Simulation summary

interstitial Ca in amorphous AlN, charge state q = +2, lowest-energy site per supercell, averaged over supercells
functional: DFT (r2SCAN)
remark: this method missed its lab check; a learned potential made the glass
nearest-neighbor distance of Ca: 2.34 angstrom

amorphous In-Ga-Zn oxide (In:Ga:Zn = 2:1:2), O atom (bonded to 3 In and 1 Ga; 2.80 Å from the defect) at interstitial H (charge -1; as a hydroxyl; nearest metals Ga at 2.3 Å, In at 2.4 Å, In at 2.6 Å, Zn at 2.7 Å and In at 2.9 Å)
functional: HSE06 on r2SCAN geometries
remark: such values missed their lab check; a learned potential made the glass; metals trap two of the electrons, and in HSE06 such forms are almost never as stable as charge +1
¹⁷O quadrupole coupling C_Q (eQV_zz/h): -2.76 MHz

Langmuir–Hinshelwood step Zn(C2H5)* + IrF6* → Zn(C2H5)F* + IrF5* on Ir(111)
functional: harmonic transition-state theory on RPBE//rev-vdW-DF2
log10 of the reverse rate coefficient in s⁻¹ per surface site at 300 °C, for unit coverages of the reacting species: 1.1

HfO2 (Pca21), Sr on Hf's site, in its lowest form at each charge
functional: DFT (r2SCAN)
remark: not checked against measurements
lowest principal value of the defect elastic dipole, q = -2, Fermi energy at the valence-band maximum (expansion positive): 15.2 eV
middle eigenvalue of the elastic dipole tensor, charge state -2, EF at the valence band maximum (positive for lattice expansion): 21.0 eV
highest principal component of the elastic dipole tensor, P_max (charge state -2, Fermi level at the valence band maximum, positive for expansion of the host): 27.0 eV

isolated neutral V–Ga atom pair, lowest potential curve found, separated-atom asymptote set to zero
functional: scalar-relativistic Hartree-Fock
remark: not checked against measurements
potential energy of interaction with the atoms 0.6 Å apart: 643.5 eV
potential energy of interaction with the atoms 0.7 Å apart: 377.7 eV
potential energy of interaction with the atoms 0.8 Å apart: 237.3 eV
potential energy of interaction with the atoms 0.9 Å apart: 154.2 eV
potential energy of interaction with the atoms 1 Å apart: 100.8 eV
potential energy of interaction with the atoms 1.1 Å apart: 65.65 eV

bare Mo(110) slab, surface Mo atom (bonded to H and 10 Mo, and to 2 C of the adsorbate; 0.1 Å above the adsorbate-free surface's top heavy atom) beside intact adsorbed butanal, at a coverage of 0.89/nm²
functional: r2SCAN+rVV10
length of the Mo–H bond: 2.04 angstrom
smallest bond length d(Mo–Mo): 2.71 angstrom
max. Mo-Mo bond distance: 3.20 angstrom
minimum Mo–C bond distance to the adsorbed species: 2.35 angstrom
distance from Mo to its farthest bonded C neighbour in the adsorbate: 2.58 angstrom

gaseous Pt(OAc)2, name: bis(acetato)platinum
functional: binary-encounter-Bethe (BEB) theory on Hartree-Fock orbitals with an ωB97M-V threshold
remark: not checked against measurements; Hartree-Fock's electronic state may differ from DFT's
maximum total ionisation cross section by electron impact: 18.8 Å²
peak position of the electron-impact ionization cross section: 90 eV

monoclinic ZrO2 (P21/c), Si on Zr's site, charge +1, spin 1/2, about C1 symmetry, nucleus: O with 2 Zr at 2.08 to 2.12 Å and 1 O at 2.38 Å, with the most spin
functional: hybrid DFT (HSE06)
¹⁷O Fermi contact term: -44.6 MHz
anisotropic ¹⁷O hyperfine coupling constant b (A∥ = a + 2b): -122 MHz
¹⁷O quadrupole coupling constant: -13.6 MHz
η: 0.27
spin-up minus spin-down electron count in the atom's Voronoi cell: 0.813 electrons
Ns↑ − Ns↓ in the atom's PAW sphere: 0.011 electrons